First-principles data

1. AgCd₂AlTe₄ (I-42m): r2SCAN+rVV10 bulk modulus 46 GPa
2. CaMgCoNi3 (R3m): PBEsol bulk modulus 119 GPa